First-principles data

the gas-phase dissociative ionization e⁻ + EtSH → CH2SH + CH3⁺ + 2 e⁻ (parent molecule: ethanethiol) was studied in B2GP-PLYP-D3(BJ)//ωB97X-D3(BJ) (remark: not checked against measurements), where its 0 K thermochemical threshold energy equals 13.22 eV.
Within CCSD(T)//ωB97X-D3(BJ), the Br⁻ + InI⁺ ion-pair channel of gas-phase InBrI under electron impact (remark: not checked against measurements) is found to have a 0 K thermochemical threshold energy of 6.98 eV.
wurtzite GaN with 8.33% Lu on the cation sublattice ((0001) film at -2% biaxial strain, one quasi-random Ga44Lu4N48 cell, single domain) was studied in DFT (r2SCAN) (remark: not checked against measurements), where its elastic modulus C11 equals 356 GPa, its elastic modulus C12 equals 158 GPa, its elastic modulus C13 equals 115 GPa, its elastic modulus C33 equals 381 GPa and its elastic modulus C44 equals 83 GPa.
Within LAK on r²SCAN geometries, a Zn atom (bonded to 4 O; to 5 O without the defect; 2.53 Å from the defect) at an O vacancy (charge +2; the missing O was bonded to 3 In and 2 Zn; nearest metals In at 2.0 Å, In at 2.4 Å, Zn at 2.5 Å, Zn at 2.7 Å and In at 2.7 Å) in a-InZnO (In:Zn = 1:1) (remark: such values missed their lab check; a learned potential made the glass) is found to have a C_Q(⁶⁷Zn) of 12.0 MHz.
Within optB88-vdW//r²SCAN+rVV10, MoCl5 adsorbed on a full inhibitor layer of p-toluidine (bound by toluidine → C7H8N* + ½ H2; 2.0 per nm²) on clean W(110) (1.48 nm² cell) (remark: not checked against measurements; the adsorbed precursor is ionized, so this holds only at about one per cell) is found to have an adsorption energy for molecular (undissociated) adsorption, negative if favorable of -2.78 eV.
Within PBE0-D3(BJ)//ωB97X-D3(BJ), the gas-phase ion-pair formation e⁻ + NbCl4(NHMe) → NbCl4⁻ + NHMe⁺ (rearranged) + e⁻ (remark: not checked against measurements) is found to have a 0 K thermochemical threshold energy of 6.08 eV.
La3Se4 (I-43d) (r2SCAN structure) was studied in r²SCAN + SOC + Boltzmann transport with a constant relaxation time (remark: the same calculation in r2SCAN missed its lab check on Hall coefficients for a constant mean free path; without dispersion, so weakly bound layers or chains may lie too far apart), where its weak-field ordinary Hall coefficient at 295 K equals -12.2 ×10⁻¹⁰ m³/C.
The band of the Si-H stretch of SiH2 bonded to two Si (the lower in wavenumber of 2 such; one mode per cell) at the reacting site before the step Cl* + H* → HCl(g) (with one atom from each of two neighbouring top atoms that aren't dimerised (SiH-Cl and SiH-H); each site atom also has an outer H) on otherwise H-passivated Si(001)-(2×1) surface (2.4 nm² cell) was studied in r²SCAN+rVV10, where its average length of the stretching bonds equals 1.492 Å and its k∥ (Cartesian, interatomic, along the bond) equals 15.9 eV/Å².
An O vacancy holding one H (charge 0; as H on metal; the missing O was bonded to 2 Ga and 2 Zn; nearest metals Ga at 1.7 Å, Zn at 2.5 Å, Ga at 2.9 Å, In at 3.3 Å and Zn at 3.5 Å) in low-density a-InGaZnO4 (ρ = 5.24 g/cm³) was studied in LAK on r²SCAN geometries (remark: not checked against measurements; a learned potential made the glass; this form is never the stable one in HSE06), where its second-moment width √M2 of the full In, Ga and H ESR hyperfine envelope equals 606.7 mT, its root-mean-square width of the entire electron spin resonance spectrum arising from indium, gallium and hydrogen hyperfine interactions (neglecting the nucleus that broadens it most) equals 7.7 mT and its spin delocalization (participation ratio, fraction of the ~170-atom cell) equals 0.027.
a free-standing h-BN monolayer with one N2 molecule on it and a four-atom pore (one N and its three neighbours removed) whose 6 edge atoms are replaced by O was studied in r²SCAN+rVV10, where its ZPE correction (permeation TS minus free-gas reference) equals 0.063 eV.
a neutral Y atom interacting with a neutral Nb atom in vacuum (lowest electronic state found, relative to the separate atoms) was studied in scalar-relativistic Hartree-Fock (remark: not checked against measurements), where its two-body interaction energy at 1.4 Å separation equals 36.74 eV, its two-body interaction energy at 1.5 Å separation equals 23.98 eV, its two-body interaction energy at 1.6 Å separation equals 15.65 eV, its two-body interaction energy at 1.8 Å separation equals 6.902 eV, its two-body interaction energy at 2 Å separation equals 3.262 eV and its two-body interaction energy at 2.2 Å separation equals 1.397 eV.
Within ωB97M-V//ωB97X-D3(BJ), the Mo(CO)4 + CO⁺ product channel in the gas-phase dissociation of Mo(CO)5⁺ (remark: not checked against measurements; far from the other functionals) is found to have a D(0 K) of 7.86 eV.